Crystal	Symmetry	System	Method	Remark	Result
transfer of one bromine atom from adsorbed MoO2(NH3)Br2 to the Mo/N-terminated β-Mo2N(001) surface to leave adsorbed MoO2(NH3)Br	-	-	harmonic transition-state theory on RPBE//rev-vdW-DF2	further bonds break past the saddle	log10 of the forward rate constant in s⁻¹ (200 °C) 7.5; log10 of the forward rate constant in s⁻¹ (300 °C) 8.5; log10 of the forward rate constant in s⁻¹ (400 °C) 9.2; log10 of the backward rate constant in s⁻¹ (300 °C, per site at unit coverages) 8.7
low-density amorphous InGaZnO4 (4.75 g/cm³)	-	Ga atom (bonded to 4 O; 2.92 Å from the defect) at interstitial H (charge -1; as a hydroxyl; nearest metals Zn at 2.5 Å, In at 2.7 Å, In at 2.7 Å, Ga at 2.9 Å and Ga at 3.6 Å)	r2SCAN	not checked against measurements; a learned potential made the glass; it may ionize in a larger cell; metals trap two of the electrons, and in HSE06 such forms are almost never as stable as charge +1; without the cell's charged background, about 0.2 eV higher per unit of positive charge; with the core hole its sign may differ	initial-state Ga 1s binding-energy shift (relative to its element's mean in the defect-free film) -0.60 eV; initial-state Ga 1s binding-energy shift (relative to the same atom without the defect) -0.44 eV
a 4-layer stack of WS2 in AbA BcB CaC AbA stacking	-	sites lettered from the bottom, anions in capitals	LDA	not checked against measurements	mean electrostatic potential at layer 2's atoms minus layer 1's (from the bottom) -66.6 mV; mean electrostatic potential at layer 3's atoms minus layer 2's (from the bottom) -79.0 mV; mean electrostatic potential at layer 4's atoms minus layer 3's (from the bottom) -91.1 mV
N on O's site in amorphous In-Ga-Zn oxide (In:Ga:Zn = 3:2:1)	-	charge +1, as N bonded to an O, with O bonded to In at 2.23 Å, In at 2.31 Å, In at 2.54 Å, and N bonded to In at 2.07 Å, In at 2.12 Å, In at 2.15 Å	r2SCAN	a learned potential made the glass	O-N bond length 1.494 Å; highest harmonic wavenumber of the defect's atoms, with the host held 827 cm-1; Bader charge of that O -0.89 e; Bader charge of that N -0.88 e
monoclinic HfO2	P21/c	phosphorus substituting for hafnium (P_Hf), defect charge -1, P in a relaxed off-site position, scattering by free carriers excluded, 1e20 defects per cm³	PBEsol (partly with r2SCAN force constants) + T-matrix and Boltzmann transport	the same calculation in r2SCAN missed its lab check on dopants that give free carriers; the defect's scattering is probably a little low; the host's anharmonic force constants fit less well than usual	mean phonon-defect scattering rate (1.5 THz) 3.1 ns⁻¹; mean phonon-defect scattering rate (2 THz) 11 ns⁻¹; mean phonon-defect scattering rate (3 THz) 44 ns⁻¹; mean phonon-defect scattering rate (4 THz) 76 ns⁻¹; mean phonon-defect scattering rate (6 THz) 89 ns⁻¹; mean phonon-defect scattering rate (8 THz) 120 ns⁻¹
GaN	P63mc	wurtzite structure, under a constant hydrostatic pressure of 8 GPa, in tension along [0001], other stresses relaxed, stress and strain counted from the hydrostatic state	r2SCAN	-	stiffness of the softest long-wavelength acoustic wave (at 15% tensile strain) 49.7 GPa
beta-Si3N4	-	carbon–oxygen complex (C_N–O_i), charge +2, C1 symmetry, local vibrational mode: the highest of 2, shared by the defect's O and C	HSE06 at r2SCAN's lattice	-	harmonic wavenumber 1266 cm-1
cubic GaAs	-	yttrium substituting for gallium (Y_Ga), neutral, defect concentration 1 × 10²⁰ cm⁻³	PBEsol (partly with r2SCAN force constants) + T-matrix and Boltzmann transport	the same calculation in r2SCAN missed its lab check; from a small supercell, whose images affect the defect strongly	lattice thermal conductivity at 200 K 24.5 W/(m K); lattice thermal conductivity at 400 K 13.9 W/(m K); lattice thermal conductivity at 600 K 9.78 W/(m K)